Au3In5Sn [P3m1], neutral In vacancy (site 4 of 5), 36-atom cell, from the pure elements; optB88-vdW (remark: doubtful: it includes the strain energy of another functional's geometry); formation energy 0.6 eV
trigonal scandium tungsten antimonide (Sc6WSb2) [P31m], neutral missing antimony atom, 27-atom cell, from the pure elements; hybrid DFT (HSE06) (remark: doubtful: it includes the strain energy of another functional's geometry); formation energy 4.0 eV